Calculated properties

PBEsol+D3 run on LaAgO2 [P-6m2, #187], -4.5% biaxial strain in the (0001) plane, other dimensions held finished: electronic density of states at the Fermi level N(E_F) = 0.058 states/eV per atom
DFT-PBE run on cesium tetrachlorochromate(II) (Cs2CrCl4) [I4/mmm, #139] finished: electronic density of states at the Fermi level N(E_F) = 0.122 states/eV per atom, spin polarization near the Fermi level = 100 %, maximum local spin moment = 3.392 μB
DFT-r2SCAN run on NbZrCN [P4/mmm, #123], -1% uniaxial strain along [100] finished: electronic density of states at the Fermi level N(E_F) = 0.342 states/eV per atom, mean Fermi speed = 8.140 10⁵ m/s
revPBE run on Li2PdIn [F-43m, #216], +2% uniaxial strain along [111] finished: electronic density of states at the Fermi level N(E_F) = 0.393 states/eV per atom, mean Fermi speed = 8.543 10⁵ m/s, E_strain = 1.685 meV per atom, σ_uniaxial (tensile > 0) = 1.681 GPa